DFT results

Au1 Pd1 (I4/mmm, #139) was studied in DFT-r2SCAN, where its relative energy E_rel (reference: P4/nmm ordering) equals -20.26 meV per atom.